DFT results

Formula & Symmetry & Method & Result \\
\hline
NaGaTe₂ & #140 & hybrid DFT (HSE06) & theoretical least direct gap 1.04 eV; theoretical band gap with spin-orbit coupling 0.76 eV; theoretical least direct gap with spin-orbit coupling 1.05 eV \\
Ga₄TiO₈ & #12 & hybrid DFT (HSE06) & theoretical least direct gap 4.28 eV; theoretical band gap with spin-orbit coupling 4.26 eV \\